Si, (Au_Si–B_Si) defect complex, charge +1, spin 1/2, about C3v symmetry, nucleus: Si with 4 Si at 2.35 to 2.39 Å, 3.61 Å from the atom with the most spin, mean of 3 alike / PBEsol on HSE06 geometries (remark: sensitive to the k-mesh; the isotropic part lacks core polarization) / ²⁹Si Fermi contact term -26.4 MHz / axial spin-dipolar term b of the ²⁹Si A-tensor (A∥ = a_iso + 2b) -5.47 MHz